DFT results

Q: What does GGA-PBEsol give for the (110) surface plane of Ru2AlSi in P4/mmm, No. 123 (6.2-Å-thick slab) (remark: doubtful)?
A: The D(E) averaged from about 0.2 eV below to about 0.2 eV above EF is 0.725 states/eV per atom.

Task: estimate the r²SCAN result for the (010) surface plane of RbO3 in P21/c, No. 14 (14.1-Å-thick slab).
Answer: D(E) averaged from about 0.2 eV below to about 0.2 eV above EF 0.670 states/eV per atom